DFT results

PuAgKBr<sub>6</sub> (P-31c); r2SCAN+U; electrons per atom (filled shells, K 3p) 6.0; band centre from the valence band top (filled shells, K 3p) -12.65 eV; electrons per atom (filled shells, Ag 4d) 9.9; band centre from the valence band top (filled shells, Ag 4d) -1.87 eV; electrons per atom (filled shells, Pu 6d) 2.2; electrons per atom (filled shells, Pu 5f) 4.9
HfCrAgS<sub>4</sub> (P2); r2SCAN; largest spin moment within a sphere 2.75 μB
Rh<sub>5</sub>MoZr<sub>6</sub> (Cmmm); r2SCAN; volume 17.7 Å³ per atom
Ir<sub>2</sub>RuW (Cmcm); r2SCAN; unscreened plasma energy of free electrons 4.87 eV; least unscreened plasma energy over polarisations 4.60 eV; sunlight absorbed by an opaque piece 39 %; daylight through a 10 nm film 10 %; width of hyperbolic range 0.00 eV; mean interband ε2 from 800 to 2500 nm 34
ZnAu<sub>5</sub>Li<sub>6</sub> (C2/m); r2SCAN; states at the Fermi level per eV per atom of its element (Au 5d) 0.057; states at the Fermi level per eV per atom of its element (Zn 3d) 0.004
Rb2Ba(CO3)2 (R-3m); r2SCAN shifted to the HSE06 gap; refractive index at long wavelengths 1.58; electronic permittivity 2.50; refractive index at 589 nm 1.59; birefringence at long wavelengths 0.116; birefringence at 589 nm 0.122; Abbe number 63
C8H8BiCl3N4 (P-1); r2SCAN+rVV10; hole mass (at 13° from [10−1]) 1.1 m_e; hole mass (at 24° from [1−11]) 3.2 m_e; hole mass (at 10° from [111]) 7.9 m_e
BiCsF<sub>4</sub> (Cmcm); r2SCAN; mean Bader basin volume (Cs) 38.0 Å³; mean Bader basin volume (Bi) 18.3 Å³; mean Bader basin volume (F) 18.6 Å³
Ca<sub>6</sub>N<sub>3</sub>Br<sub>2</sub>Cl (P-3m1); r2SCAN; mean electron effective mass 0.62 electron masses
V<sub>5</sub>TaS<sub>2</sub> (Immm); r2SCAN; computed band gap with spin-orbit coupling 0.00 eV
NiPTe (Pmn2<sub>1</sub>); r2SCAN; electrons per atom (filled shells, Te 5p) 4.0; band centre from the Fermi level (filled shells, Te 5p) -4.30 eV
Al<sub>2</sub>Ti<sub>5</sub>Sb (I4/mcm); r2SCAN; states at Fermi level with spin-orbit coupling 0.84 per eV per atom
Zn<sub>2</sub>Cu<sub>2</sub>Ca (I4/mmm); r2SCAN; states at the Fermi level per eV per atom of its element (Ca 3d) 0.54; states at the Fermi level per eV per atom of its element (Cu 3d) 0.082; states at the Fermi level per eV per atom of its element (Zn 3d) 0.007
NiFe<sub>3</sub>P<sub>8</sub> (P2/m); r2SCAN; bulk modulus 172 GPa
C6H10GdN3O11P2 (C2/c); r2SCAN+rVV10; site moments (Gd) 6.87 μB
C<sub>20</sub>H<sub>28</sub>Cd<sub>3</sub>N<sub>2</sub>O<sub>20</sub> (P-1); r2SCAN+rVV10; shear modulus 14.6 GPa; Young's modulus 38.1 GPa; Poisson ratio 0.30; density 2.38 g/cm³; hydrostatic bulk modulus 19.9 GPa; universal anisotropy index 4.2
RuLu<sub>3</sub>O<sub>7</sub> (Amm2); r2SCAN; net magnetic moment 0.00 μB per atom
AmCuCsS<sub>3</sub> (Cmcm); r2SCAN+rVV10; mean Bader basin volume (Cs) 35.9 Å³; mean Bader basin volume (Cu) 13.3 Å³; mean Bader basin volume (Am) 18.6 Å³; mean Bader basin volume (S) 29.3 Å³
La<sub>4</sub>AsPTe<sub>2</sub> (P2/m); r2SCAN+rVV10; width of hyperbolic range 0.00 eV; mean interband ε2 from 800 to 2500 nm 5.3
Ag<sub>2</sub>Cs<sub>4</sub>SbP (Amm2); r2SCAN+rVV10; distance to the next valence band 0.43 eV
Al<sub>2</sub>Ba<sub>2</sub>O<sub>5</sub> (Imma); r2SCAN; distance to the next valence band 0.03 eV
AgIn2Ga5 (P21/m); r2SCAN; volume 20.4 Å³ per atom
Rb2LiRuF6 (Fm-3m); r2SCAN; mean Bader basin volume (Rb) 21.7 Å³; mean Bader basin volume (Li) 3.3 Å³; mean Bader basin volume (Ru) 11.8 Å³; mean Bader basin volume (F) 13.6 Å³
ZnRuCo<sub>2</sub>N (P4/mmm); r2SCAN; permittivity at 633 nm (ε1) -3.6; permittivity at 633 nm (ε2) 22
laurionite (PbOHCl); r2SCAN; nearest neighbours (O–H) 0.97 Å; nearest neighbours (Pb–O) 2.40 Å; nearest neighbours (H–Cl) 2.66 Å
ZnAu<sub>3</sub>Cu<sub>3</sub> (P6<sub>3</sub>/m); r2SCAN; nearest neighbours (Cu–Cu) 2.55 Å; nearest neighbours (Cu–Au) 2.62 Å; nearest neighbours (Au–Zn) 2.76 Å
CsKCl6 (P2/m); r2SCAN+rVV10; volume 28.4 Å³ per atom
Pr4Mn2As5 (P-3m1); r2SCAN; resistivity times mean free path along worst axis 111 ×10⁻¹⁶ Ω m²
SnGaAgTe<sub>4</sub> (I-4); r2SCAN with spin–orbit coupling; valence spin splitting 0.00 meV; valence spin splitting coefficient α 0.19 eV Å; conduction spin splitting 0.00 meV; conduction spin splitting coefficient α 0.13 eV Å
MnF<sub>6</sub> (P-1); r2SCAN+U+rVV10; electron density of states mass 8.0 m_e; effective density of conduction states at 300 K 5.7e+20 per cm³; distance to the next conduction band of its spin 0.35 eV; distance to the conduction bottom of the other spin 2.13 eV; hole mass 5.5 m_e; hole density of states mass 3.7 m_e
C<sub>16</sub>H<sub>12</sub>O<sub>2</sub> (P2<sub>1</sub>); r2SCAN+rVV10; mean electron effective mass 15.00 electron masses
NbUKO<sub>6</sub> (Pnma); r2SCAN; hole mass (along c) 3.9 m_e; hole mass (along b) 3.9 m_e; hole mass (along a) 6.0 m_e